{"formula": "orthorhombic W₂MoSi₆", "sg": "C222", "case": "under biaxial strain of -1% in the (001) plane", "xc": "PET-OMat-S (machine-learned potential)", "remark": "without LO-TO splitting", "highest phonon wavenumber at q = 0 (without LO–TO splitting) [cm-1]": 415}